Computed values

compound	symmetry	case	method	result
Mg6S5Se	P3m1	neutral S vacancy (site 2 of 5), 36-atom cell, from the pure elements	DFT (PBEsol)	formation enthalpy 4.2 eV
CoGeNiSiV2	I2_12_12_1	-	SevenNet-l3i5 (machine-learned potential)	polycrystalline shear modulus in the Voigt-Reuss-Hill approximation 39.12 GPa; E_VRH 110.7 GPa; maximum phonon frequency at Γ (simulation cell) 376.0 cm-1; energy relative to the composition-weighted average of V2CoNiSi2 and V2CoNiGe2 in their P-4m2 forms 4.051 meV atom⁻¹; isotropic Poisson ratio (VRH) 0.414; polycrystalline longitudinal elastic wave velocity vl 6.472 km s⁻¹